Calculated properties

At the PBEsol level, Si: the Si(001) surface with 3 Ge added, structure e2f00c shows a total energy change from the initial state of 1.66 eV.